Calculated properties

[DFT-PBEsol] hexagonal Ni3Sn, (11-20) face, no spin: surface energy γ = 1.9 J m⁻²